DFT results

Compound	Symmetry	Case	lab value	Method	Result
CaCo5	P6/mmm	-	-	DFT-r2SCAN	largest atomic moment 1.98 μB; magnetisation 1.21 T; size of the spin polarisation at Fermi level 73 %; lead of parallel spins over the best other order 168 meV per magnetic atom
VRe5B3	Fmm2	-	-	DFT-r2SCAN	formation energy -0.35 eV per atom
MnFe2O2F4	P42/mnm	-	-	r2SCAN+U	largest atomic moment 4.04 μB; magnetisation 0.00 T; lead of parallel spins over the best other order -150 meV per magnetic atom
K2Co(CO3)2	P21	-	-	r2SCAN+rVV10	volume 12.2 Å³ per atom
ScRhSe	F-43m	-	-	r2SCAN+rVV10	shear modulus 40 GPa; Young's modulus 109 GPa
rhodochrosite (MnCO3)	R-3c	-	-	r2SCAN+U	largest altermagnetic splitting 0.07 eV; mean altermagnetic splitting 0.014 eV; lead of the best altermagnetic order over the best other 3.5 meV per magnetic atom
AgNiF4	P2_1/c	-	-	r2SCAN+U	calculated band gap 0.76 eV
CoSbS3	Pnma	-	-	r2SCAN+rVV10	mass that the first step takes up as O2 2.9 %
La2BeO4	P2_1/m	-	-	DFT-r2SCAN	volume 13.7 Å³ per atom
BaSrOI2	Ima2	-	-	DFT-r2SCAN	net magnetic moment 0.00 μB per atom
NiCoO2	Fd-3m	-	-	PBE+U	lead of the best altermagnetic order over the best other 0.1 meV per magnetic atom; mean altermagnetic splitting 0.040 eV; largest altermagnetic splitting 0.21 eV
Cs2InNbSe4	I-42m	-	-	r2SCAN+rVV10	net magnetic moment 0.00 μB per atom
K2ZnNiF6	P4/mmm	-	-	r2SCAN+U	volume 13.1 Å³ per atom
Li2C6(CO3)	P321	-	-	r2SCAN+rVV10	formation energy -0.85 eV per atom
ThMn2Ge2	I4/mmm	-	ThMn2Ge2 (phase not stated): ordered moment 1.8 μB (for Mn, 80 K, approximate, common to the compound series, neutron diffraction)	DFT-r2SCAN	largest atomic moment 3.60 μB; magnetisation 0.00 T; size of the spin polarisation at Fermi level 0.0 %; lead of parallel spins over the best other order -134.8 meV per magnetic atom
RaBr2	P4_2/mnm	-	-	r2SCAN+rVV10	calculated least direct gap 4.75 eV
VClF3	Aea2	bands: r2scan	-	constrained RPA (on r2SCAN's bands without spin)	repulsion U in the frontier d bands by constrained RPA 4.6 eV; Hund's coupling J in the frontier d bands by constrained RPA 0.45 eV; ratio U/W of the frontier d bands by constrained RPA 3.14; ratio of the cost of moving an electron between two ions to its orbitals' spread by hopping 4.50
K2As3	Fmmm	-	-	r2SCAN+rVV10	net magnetic moment 0.00 μB per atom
Na2OsTaO6	P21/m	-	-	DFT-r2SCAN	formation energy -2.16 eV per atom
KLaTe4	P4/nbm	-	-	r2SCAN+rVV10	formation energy -1.19 eV per atom
Zr2FeCo3	R-3m	-	-	DFT-PBE	net magnetic moment 0.50 μB per atom
P8O17	P1	-	-	r2SCAN+D4	net magnetic moment 0.00 μB per atom
BaAl2Se4	Cccm	-	-	HSEsol	net magnetic moment 0.00 μB per atom
TlCuFeS2	Cc	-	-	DFT-r2SCAN	largest atomic moment 3.07 μB; magnetisation 0.00 T; lead of parallel spins over the best other order -114 meV per magnetic atom
ICl	P2_1/c	-	density 3.86 g/cm³ (293 K, approximate)	r2SCAN+D4	density 3.86 g/cm³; energy above competing phases -15 meV/atom
MnTi2Br6	P-31m	-	-	r2SCAN+U+rVV10	calculated excess of a free layer's least direct gap over its band gap 0.03 eV; depth of a free layer's highest filled level below the vacuum's 5.38 eV; step in the vacuum level across a free layer 0.00 eV; calculated excess of a free layer's band gap over the crystal's 0.07 eV; net moment of a free layer 0 μB per nm²
FeSiN2	Cc	-	-	DFT-r2SCAN	calculated least direct gap 1.16 eV
Lu2CO	R-3m	-	-	DFT-r2SCAN	volume 14.1 Å³ per atom
CsCu2Se2	I4/m	-	-	DFT-r2SCAN	volume 26.0 Å³ per atom
Mn3Ti3O8	Imm2	-	-	r2SCAN+U	calculated least direct gap 1.02 eV
MnTeO4	I4_1md	-	-	PBE+U	net magnetic moment 0.76 μB per atom
Li2PbGeS4	I-42m	-	-	DFT-HSE06	net magnetic moment 0.00 μB per atom